Calculated properties

When the reaction Ge-Se + H2O → Ge-OH + H-Se of one molecule with one Ge-Se bond in non-crystalline GeSe (reaction product at one 2.52 Å bond chosen for a low-energy saddle point, where the attacked Ge had 3 Se neighbours and the leaving Se had 2 Ge, its other bond lying at 89° to this one) is calculated with r2SCAN+rVV10 (remark: a learned potential made the glass; the attacked bond doesn't fully break), the Ge–Se distance (attacked atom to leaving atom) is 3.00 Å, the distance of the molecule's oxygen atom from the attacked germanium atom is 1.86 Å, the O–H distance (O from the molecule, H the transferred atom) is 4.19 Å and the internuclear distance r from the migrating H to the leaving-group Se is 1.49 Å.
When the reaction Ge-Se + HF → Ge-F + H-Se of one molecule with one Ge-Se bond in non-crystalline GeSe2 (state: pre-reaction complex, site: one bond selected for low TS energy, length: 2.44 Å, attacked Ge neighbours: 2 Se, leaving Se neighbours: 2 Ge, bond angle at leaving Se: 94°) is calculated with r2SCAN+rVV10 (remark: a learned potential made the glass), the Ge–Se distance (attacked atom to leaving atom) is 2.48 Å, the distance of the molecule's fluorine atom from the attacked germanium atom is 4.41 Å, the F–H distance (F from the molecule, H the transferred atom) is 0.96 Å and the internuclear distance r from the migrating H to the leaving-group Se is 2.20 Å.